{"formula": "AgBaScSe₂Te", "sg": "Cmc2₁, no. 36", "xc": "SG4", "energy of mixing from BaScAgSe3 and BaScAgTe3 in the Cmcm structure [meV/atom]": 5.489}